Computed values

Calculations on CoIn₂VO₆ (#7) with r2SCAN+U yield a crystal density of 6.65 g cm⁻³ and an energy relative to competing phases of 75 meV atom⁻¹.
With r2SCAN, we obtain for PbHgF3 (I4/mmm) a crystal density of 9.08 g cm⁻³, an energy relative to competing phases of 52 meV atom⁻¹ and a cohesion energy of 3.21 eV/atom.
Calculations on 3R-copper scandium oxide with r2SCAN yield a crystal density of 4.59 g cm⁻³, an energy relative to competing phases of 9 meV atom⁻¹ and a cohesion energy of 5.99 eV/atom.
With r2SCAN+D4, we obtain for ScZr3Cl4 (R-3m) a crystal density of 4.18 g cm⁻³ and an energy relative to competing phases of 15 meV atom⁻¹.
With r2SCAN+U, we obtain for Sr2Co2O5 (Ima2) a crystal density of 5.24 g cm⁻³, an energy relative to competing phases of 28 meV atom⁻¹ and an electronic DOS g(E_F) of 0.31 per eV per atom.
Calculations on CrSeI (#216) with r2SCAN+rVV10 yield a crystal density of 5.31 g cm⁻³, an energy relative to competing phases of 19 meV atom⁻¹ and a cohesion energy of 3.36 eV/atom.
With r2SCAN, we obtain for Ag9Ge2O8I (C2/m) a crystal density of 6.86 g cm⁻³, an energy relative to competing phases of 11 meV atom⁻¹, a cohesion energy of 3.54 eV/atom and an electronic DOS g(E_F) of 0.04 per eV per atom.
Calculations on CaNi₃O₆ (#12) with r2SCAN+rVV10 yield a crystal density of 4.62 g cm⁻³, an energy relative to competing phases of -6 meV atom⁻¹ and a cohesion energy of 4.96 eV/atom.
Calculations on BaSiO3 (P212121) with r2SCAN yield a crystal density of 4.41 g cm⁻³ and a cohesion energy of 6.27 eV/atom. Experimentally, it has a density of 4.399 g/cm³ (orthorhombic, 298 K).
Calculations on Na₂BiO₃ (#5) with r2SCAN yield a crystal density of 6.09 g cm⁻³, an energy relative to competing phases of 11 meV atom⁻¹ and a cohesion energy of 3.66 eV/atom.
Calculations on KCo₄O₈ (#87) with r2SCAN yield a crystal density of 5.31 g cm⁻³, a cohesion energy of 4.63 eV/atom and an electronic DOS g(E_F) of 0.173 per eV per atom.
With r2SCAN+rVV10, we obtain for cubic CuFe2O4 (Fd-3m) a crystal density of 5.47 g cm⁻³, an energy relative to competing phases of 117 meV atom⁻¹, a cohesion energy of 4.97 eV/atom and an electronic DOS g(E_F) of 0.35 per eV per atom. As measured, CuFe2O4 (Fd-3m) has a density of 5.42 g/cm³ (cubic spinel, 298 K, X-ray density).